Calculated properties

Formula, Case, Method, IP [eV]
ringwoodite (dimagnesium silicate), "(100) facet, terminated by half a layer of Mg2O4, with Si, Mg2O4 and Si beneath, from the bulk band edges", hybrid DFT (HSE06), 10.5